Calculated properties

DFT (r2SCAN) predicts that orthorhombic Co2Si (Amm2) has a calculated band gap of 0.00 eV. When Co2Si (Pnma) is measured, the band gap is 0 eV (metallic, no gap).
hybrid DFT (HSE06) gives orthorhombic Na2GeOS2 (Cmc21) a calculated band gap of 3.68 eV.
GW (G₀W₀@r2SCAN) predicts that tetragonal AgMg2AlTe4 (I-42m) (start: r²SCAN) has a calculated band gap of 3.18 eV.
hybrid DFT (HSE06) predicts that alpha-CdSO4 (Pmn21) has a calculated band gap of 5.33 eV.